According to DFT (PBEsol), Zn2AlBiO6 (R3, No. 146) has a modulus of rigidity (Hill average) of 77.51 GPa, an aggregate Young's modulus Y (VRH) of 203.2 GPa, a C11 of 316.3 GPa, a C12 of 144.5 GPa and a C13 of 113.6 GPa.
According to PET-OMat-S (machine-learned potential), ordered Zn0.25Cd0.75Sb2 (P1, No. 1) has a modulus of rigidity (Hill average) of 14.74 GPa, an aggregate Young's modulus Y (VRH) of 38.27 GPa, a highest Γ-point phonon frequency of the simulation cell of 173.6 cm^-1, an enthalpy of mixing ΔH_mix from the Pna21 end members ZnSb2 and CdSb2 of 3.573 meV atom⁻¹, a VRH Poisson's ratio of 0.299 and an aggregate compressional wave velocity VP of 3.122 km s⁻¹.
According to PET-OMat-S (machine-learned potential), MgHgZnS3 (Pmm2) has a modulus of rigidity (Hill average) of 22.23 GPa, an aggregate Young's modulus Y (VRH) of 59.04 GPa, a VRH Poisson's ratio of 0.328, an aggregate compressional wave velocity VP of 4.346 km s⁻¹, a shear sound speed (polycrystalline) of 2.200 km s⁻¹ and a Debye temperature (elastic) of 257.1 K.
At the PET-OMAD-S (machine-learned potential) level, RbCdAsBr3Cl3 (P1, No. 1) shows a modulus of rigidity (Hill average) of 5.16 GPa, an aggregate Young's modulus Y (VRH) of 13.79 GPa, a VRH Poisson's ratio of 0.335, an aggregate compressional wave velocity VP of 2.453 km s⁻¹, a shear sound speed (polycrystalline) of 1.221 km s⁻¹ and a Debye temperature (elastic) of 127.2 K.
At the DFT (PBEsol) level, 2H-CuGaO2 (P63/mmc) shows a modulus of rigidity (Hill average) of 62.00 GPa, an aggregate Young's modulus Y (VRH) of 165.6 GPa, an energy relative to the R-3m phase of 0.05 meV atom⁻¹, a VRH Poisson's ratio of 0.335 and an aggregate compressional wave velocity VP of 6.317 km s⁻¹.
At the PET-OMAD-S (machine-learned potential) level, NbPd6Sb (P4/mmm, No. 123) shows a modulus of rigidity (Hill average) of 58.02 GPa, an aggregate Young's modulus Y (VRH) of 156.9 GPa, a C11 of 243.9 GPa, a C12 of 128.5 GPa, a C13 of 151.0 GPa and a C33 of 246.2 GPa.
At the PET-OMat-S (machine-learned potential) level, MoNbV4 (F-43m) shows a modulus of rigidity (Hill average) of 68.61 GPa, an aggregate Young's modulus Y (VRH) of 184.2 GPa, a C11 of 281.9 GPa, a C12 of 150.7 GPa, a C44 of 70.69 GPa and a VRH Poisson's ratio of 0.342.
According to DFT (PBEsol), Ga2BAs3 (P3m1, No. 156) has a modulus of rigidity (Hill average) of 52.52 GPa, an aggregate Young's modulus Y (VRH) of 129.9 GPa, a C11 of 150.2 GPa, a C12 of 45.84 GPa, a C13 of 39.87 GPa and a C33 of 192.1 GPa.
According to PET-OMat-S (machine-learned potential), TiNi2Si (P63/mmc) has a modulus of rigidity (Hill average) of 94.69 GPa, an aggregate Young's modulus Y (VRH) of 242.8 GPa, a C11 of 335.5 GPa, a C12 of 142.8 GPa, a C13 of 103.2 GPa and a C33 of 306.8 GPa.
At the PET-OMAD-S+D3(BJ) (machine-learned potential) level, GaAl5N6 (P31m, No. 157) shows a modulus of rigidity (Hill average) of 113.5 GPa, an aggregate Young's modulus Y (VRH) of 286.1 GPa, a C11 of 366.8 GPa, a C12 of 138.6 GPa, a C13 of 101.5 GPa and a C33 of 374.9 GPa.
According to PET-MAD-S 1.6 (machine-learned potential), SnGe4C (P3m1, No. 156) has a modulus of rigidity (Hill average) of 33.71 GPa, an aggregate Young's modulus Y (VRH) of 86.94 GPa, a C11 of 102.7 GPa, a C12 of 44.02 GPa, a C13 of 45.36 GPa and a C33 of 154.5 GPa.
According to BEEF-vdW, KMgRhCl6 (P312, No. 149) has a modulus of rigidity (Hill average) of 10.37 GPa, an aggregate Young's modulus Y (VRH) of 26.78 GPa, a C11 of 48.13 GPa, a C12 of 19.18 GPa and a C13 of 13.67 GPa.
At the SevenNet-0 (machine-learned potential) level, Ca2BiTaO6 (R-3, No. 148) shows a modulus of rigidity (Hill average) of 55.38 GPa, an aggregate Young's modulus Y (VRH) of 145.0 GPa, a C11 of 228.5 GPa, a C12 of 114.1 GPa, a C13 of 79.28 GPa and a C33 of 166.3 GPa.
At the SevenNet-l3i5 (machine-learned potential) level, TiMnPt2 (I4/mmm, No. 139) shows a modulus of rigidity (Hill average) of 53.12 GPa, an aggregate Young's modulus Y (VRH) of 144.6 GPa, a C11 of 209.5 GPa, a C12 of 123.2 GPa, a C13 of 166.1 GPa and a C33 of 294.2 GPa.
At the DFT (PBEsol) level, YAlWS6 (P312) shows a modulus of rigidity (Hill average) of 21.15 GPa, an aggregate Young's modulus Y (VRH) of 57.85 GPa, a C11 of 133.2 GPa, a C12 of 75.24 GPa, a C13 of 55.24 GPa and a C33 of 71.04 GPa.
At the EAM (force field) level, Zr2TiPt (P4/mmm, No. 123) shows a modulus of rigidity (Hill average) of 27.28 GPa, an aggregate Young's modulus Y (VRH) of 76.34 GPa, a C11 of 134.9 GPa, a C12 of 123.0 GPa, a C13 of 121.9 GPa and a C33 of 132.7 GPa.
At the DFT (PBEsol) level, CsRbHOI (Cm, No. 8) shows a modulus of rigidity (Hill average) of 4.62 GPa, an aggregate Young's modulus Y (VRH) of 12.36 GPa, a VRH Poisson's ratio of 0.339, an aggregate compressional wave velocity VP of 2.222 km s⁻¹, a shear sound speed (polycrystalline) of 1.097 km s⁻¹ and a Debye temperature (elastic) of 116.3 K.
At the PET-OMAD-S (machine-learned potential) level, Mg2HgGe (Fm-3m, No. 225) shows a modulus of rigidity (Hill average) of 9.34 GPa, an aggregate Young's modulus Y (VRH) of 26.44 GPa, a C11 of 62.25 GPa, a C12 of 46.65 GPa, a C44 of 10.54 GPa and a VRH Poisson's ratio of 0.415.
According to MACE-MPA-0 (machine-learned potential), FePtNi2N (P4/mmm, No. 123) (remark: not the ground state) has a modulus of rigidity (Hill average) of 76.82 GPa, an aggregate Young's modulus Y (VRH) of 203.0 GPa, a C11 of 294.6 GPa, a C12 of 148.8 GPa, a C13 of 134.1 GPa and a C33 of 282.7 GPa.
According to PET-OMat-S (machine-learned potential), Hf2FeCu (Fm-3m, No. 225) has a modulus of rigidity (Hill average) of 44.20 GPa, an aggregate Young's modulus Y (VRH) of 120.3 GPa, a C11 of 192.6 GPa, a C12 of 119.3 GPa, a C44 of 50.12 GPa and a VRH Poisson's ratio of 0.360.
According to MACE-MPA-0 (machine-learned potential), Nb4Rh (R-3m, No. 166) has a modulus of rigidity (Hill average) of 64.90 GPa, an aggregate Young's modulus Y (VRH) of 178.1 GPa, a C11 of 311.4 GPa, a C12 of 194.1 GPa, a C13 of 190.9 GPa and a C33 of 310.2 GPa.
At the PET-OMat-S (machine-learned potential) level, BaIn2P2 (P63/mmc, No. 194) shows a modulus of rigidity (Hill average) of 32.03 GPa, an aggregate Young's modulus Y (VRH) of 77.91 GPa, a C11 of 82.97 GPa, a C12 of 23.92 GPa, a C13 of 26.39 GPa and a C33 of 93.08 GPa.
According to DFT (PBEsol), ZnCd2 (Fm-3m, No. 225) has a modulus of rigidity (Hill average) of 16.57 GPa, an aggregate Young's modulus Y (VRH) of 45.36 GPa, a C11 of 77.25 GPa, a C12 of 47.82 GPa, a C44 of 17.93 GPa and an unscreened plasma energy averaged over polarisation directions of 8.753 eV.
At the SevenNet-0 (machine-learned potential) level, La2AsTe (P4/mmm, No. 123) shows a modulus of rigidity (Hill average) of 20.74 GPa, an aggregate Young's modulus Y (VRH) of 55.36 GPa, a C11 of 86.11 GPa, a C12 of 62.99 GPa, a C13 of 19.41 GPa and a C33 of 127.2 GPa.
According to PET-MAD-S 1.6+D3(BJ) (machine-learned potential), CsK2InCl6 (R3, No. 146) has a modulus of rigidity (Hill average) of 3.58 GPa, an aggregate Young's modulus Y (VRH) of 10.05 GPa, a C11 of 24.06 GPa, a C12 of 18.65 GPa, a C13 of 14.14 GPa and a C33 of 18.15 GPa.
At the PET-OMAD-S (machine-learned potential) level, AgCu2VSe4 (P-42m, No. 111) shows a modulus of rigidity (Hill average) of 16.17 GPa, an aggregate Young's modulus Y (VRH) of 41.60 GPa, a C11 of 66.21 GPa, a C12 of 17.23 GPa, a C13 of 16.86 GPa and a C33 of 58.02 GPa.
According to PET-OMAD-S (machine-learned potential), Sc2IrCu (Fm-3m) has a modulus of rigidity (Hill average) of 48.19 GPa, an aggregate Young's modulus Y (VRH) of 128.6 GPa, a C11 of 170.2 GPa, a C12 of 108.7 GPa, a C44 of 65.12 GPa and a VRH Poisson's ratio of 0.334.
At the DFT-LDA level, RbLiSe (P4/nmm) (on the lattice of KLiSe) shows a modulus of rigidity (Hill average) of 15.37 GPa, an aggregate Young's modulus Y (VRH) of 41.11 GPa, a C11 of 70.74 GPa, a C12 of 21.15 GPa and a C13 of 31.44 GPa.
At the DFT (PBEsol) level, Cs3Bi3SeS5 (Cm, No. 8) shows a modulus of rigidity (Hill average) of 19.97 GPa, an aggregate Young's modulus Y (VRH) of 51.15 GPa, a highest Γ-point phonon frequency of the simulation cell of 237.9 cm^-1, an enthalpy of mixing ΔH_mix from the R3m end members CsBiSe2 and CsBiS2 of 1.624 meV atom⁻¹, a VRH Poisson's ratio of 0.281 and an aggregate compressional wave velocity VP of 3.363 km s⁻¹.
At the MACE-MPA-0 (machine-learned potential) level, Sr6PbO8 (Fm-3m, No. 225) shows a modulus of rigidity (Hill average) of 47.49 GPa, an aggregate Young's modulus Y (VRH) of 118.1 GPa, a C11 of 145.2 GPa, a C12 of 42.25 GPa, a C44 of 45.00 GPa and a VRH Poisson's ratio of 0.243.
At the PET-MAD-S 1.6+D3(BJ) (machine-learned potential) level, Sr2SF2 (P-3m1, No. 164) shows a modulus of rigidity (Hill average) of 35.95 GPa, an aggregate Young's modulus Y (VRH) of 90.56 GPa, a C11 of 104.9 GPa, a C12 of 37.40 GPa, a C13 of 42.39 GPa and a C33 of 111.4 GPa.
According to PET-OMat-S (machine-learned potential), Mg2ZnCd3Se2Te4 (C2, No. 5) has a modulus of rigidity (Hill average) of 15.36 GPa, an aggregate Young's modulus Y (VRH) of 40.66 GPa, a highest Γ-point phonon frequency of the simulation cell of 260.5 cm^-1, an enthalpy of mixing ΔH_mix from the Imm2 end members MgZn2SeTe2 and MgCd2SeTe2 of 0.958 meV atom⁻¹, a VRH Poisson's ratio of 0.324 and an aggregate compressional wave velocity VP of 3.494 km s⁻¹.